DFT results

[PBEsol+D3] 3C-SiC(110), H-terminated 12.3 Å slab: VBM depth below vacuum = 4.99 eV
[DFT-LDA] ordered InSe0.5S0.5 (space group C2/m) (remark: without LO-TO splitting): ω_max(Γ) = 272 1/cm
[DFT (PBE)] PtNiGe2(010) (space group P2_1/m), d_slab = 3.6 Å: density of states within about 0.2 eV of the Fermi energy = 0.485 states/eV per atom
[PBE+D3(BJ)] HfSn2S6 (space group R-3), free-standing 2D crystal, 2 ML: VBM depth below vacuum = 6.80 eV
[DFT (PBE)] TaNbCN (space group R3m), (11-20) surface, 4.7 Å film: density of states within about 0.2 eV of the Fermi energy = 0.593 states/eV per atom
[DFT (PBEsol)] Rb3Cr2Cl9 (space group P63/mmc), neutral Cl vacancy (5-fold site), 28-atom cell, from the pure elements: ΔEf = 2.31 eV
[DFT (PBE)] TiTaNbC3 (space group P3m1), neutral titanium vacancy, 24-atom host supercell: avg. 1NN radial relaxation around the defect (+ outward, − inward) = 0.056 angstrom, maximum change in position of a host atom = 0.079 angstrom
[SCAN] ordered Mg0.5Cd0.5GeAs2 (space group I-4): E_form = -0.23 eV per atom